Simulation summary

* α-cristobalite SiO2(101) surface with 4.9 single silanol groups/nm², reaction O-AlEt2* + H2O2 → O-AlEt(OOH)* + C2H6 (co-reactant's ligand exchange; following O-H* + AlEt3 → O-AlEt2* + C2H6; the grafted Al is bonded to one O and one OH of the surface), A_cell = 1.63 nm²: r2SCAN+rVV10 length of the new Al-O bond in the product 1.79 Å, length of the new H-O bond in the product 0.98 Å